Computed values

Calculations on amorphous Cu₅₀Ta₅₀ with one Cu atom replaced by K (mean over sites) with RPBE on r2SCAN geometries (remark: the same calculation in r2SCAN missed its lab check; a learned potential made the glass; some hops differ from the host atom's; only 1 site gave a value; sites were chosen for an easy hop of the host's atom) yield a relative activation energy for vacancy hopping vs Cu (barrier difference less binding) of -0.71 eV.